DFT results

NH2-adsorbed slab of hydroxylated tetragonal SrTiO3(001), SrO-ended, with 3.3/nm² OH bridging pairs of Sr and 3.3/nm² lattice OH (molecular adsorption, coverage 0.83 nm⁻²) was studied in r2SCAN+rVV10 (remark: the real surface's reconstruction is left out; the surface is metastable, as it has a lower form), where its shortest N(adsorbate)-Sr(surface) bond length equals 2.69 Å, its d_min(H···O) for N-H···O hydrogen bonds donated by the adsorbate equals 1.97 Å and its largest Δr(N–H) upon adsorption equals 0.007 Å.